Simulation summary

| Compound | Space group | Theory | Average Na-site bond length (9 nearest neighbors) [Å] |
|---|---|---|---|
| NaSb | #14 | r2SCAN meta-GGA | 3.438 |